ωB97M-V//ωB97X-D3(BJ) predicts that gaseous MoCl(PMe3) (name: chloro(trimethylphosphine)molybdenum) (remark: not checked against measurements) has an IE_v of 7.09 eV, an adiabatic ionisation energy of 6.41 eV, a vertical electron affinity of 0.42 eV, an EA_ad of 0.48 eV and an E(neutral) − E(anion) at the anion's equilibrium geometry of 0.53 eV.

r2SCAN-D4//ωB97X-D3(BJ) gives gaseous IrH(PF3)4 (name: hydridotetrakis(trifluorophosphine)iridium) (remark: not checked against measurements) an IE_v of 9.18 eV, an adiabatic ionisation energy of 8.11 eV, an EA_ad of 1.03 eV and an E(neutral) − E(anion) at the anion's equilibrium geometry of 3.76 eV.